| Compound | Symmetry | Case | Functional | Remark | Result |
|---|---|---|---|---|---|
| alpha-quartz silicon dioxide | P3221, #154 | complex of substitutional Zr on the Si site and an interstitial K atom, charge 0, spin 1/2, about C1 symmetry, nucleus: O with 1 Si at 1.58 Å, 1 Zr at 2.03 Å and 1 K at 2.65 Å, 2.03 Å from the atom with the most spin | hybrid DFT (HSE06) | this charge is never the stable one | isotropic ¹⁷O hyperfine coupling a -3.51 MHz; axial ¹⁷O hyperfine coupling b (A∥ = a + 2b) -3.22 MHz; quadrupole coupling eQVzz/h of ¹⁷O -2.86 MHz; field-gradient asymmetry η 0.54; net spin on the atom (in its Voronoi cell) 0.052 electrons; net p spin on the atom (in its PAW sphere) 0.009 electrons |
| zirconium orthosilicate | I41/amd, #141 | complex of substitutional F on the O site and an interstitial H atom, charge -1, spin 1/2, about C1 symmetry, nucleus: O with 1 Si at 1.65 Å and 2 Zr at 2.17 to 2.25 Å, 4.49 Å from the atom with the most spin | PBEsol on HSE06 geometries | - | isotropic ¹⁷O hyperfine coupling a -6.70 MHz; axial ¹⁷O hyperfine coupling b (A∥ = a + 2b) -0.22 MHz; net spin on the atom (in its Voronoi cell) 0.001 electrons |